| compound | case | theory | remark | shortest distance from the molecule's H to the surface's Hf [angstrom] | precursor Hf height above the top non-hydrogen atom of the undisturbed layer [angstrom] | net Bader charge on the adsorbed molecule [e] |
|---|---|---|---|---|---|---|
| amorphous HfO₂ with 6.7 OH/nm² | tetrakis(dimethylamido)hafnium adsorbed on a full inhibitor layer of (diethylamino)trimethylsilane (bound by SiMe3(NEt2) + H* → SiC3H9* + C4H11N; 2.5 per nm²), 1.19 nm² cell | r²SCAN+rVV10 | one patch of a glass that a learned potential made | 3.23 | 1.0 | 0.00 |